Simulation summary

crystal & space group & functional & DOS at the Fermi level [per eV per atom] \\
\hline
CaPt3As & P4/nmm & r2SCAN & 0.56 \\